La2Ir4CuGa3 (P-4m2), neutral Cu interstitial, 30-atom cell | hybrid DFT (HSE06) | DOS within ~0.4 eV of EF: 0.308 states/eV per atom
HfTaAl4 (F-43m) | optPBE-vdW | DOS within ~0.4 eV of EF: 0.469 states/eV per atom
NiHfP2 (P4/nmm), Co substituting for Ni, 1 in 8 | DFT (r2SCAN) | DOS within ~0.4 eV of EF: 0.373 states/eV per atom | spin polarisation in the vicinity of the Fermi level: -18.72 % | total spin moment per cell: 2.371 μ_B | highest spin magnetic moment among all atomic sites: 1.307 μ_B
CGe14Sn (No. 156), neutral interstitial C, supercell of 48 atoms | GFN1-xTB (tight binding) | DOS within ~0.4 eV of EF: 0.114 states/eV per atom
HfInIr (No. 189) | r2SCAN+SOC | DOS within ~0.4 eV of EF: 0.344 states/eV per atom
MoSi2-type AlCr2, Hf-for-Al substitution, site fraction 1/9 | rSCAN | DOS within ~0.4 eV of EF: 0.720 states/eV per atom
CSi4 (No. 12), neutral Si vacancy defect (site 3 of 4), supercell of 30 atoms | DFT-LDA | DOS within ~0.4 eV of EF: 0.202 states/eV per atom
CY5 (No. 166), P-for-C substitution, site fraction 1/4 | DFT (PBEsol) | DOS within ~0.4 eV of EF: 1.220 states/eV per atom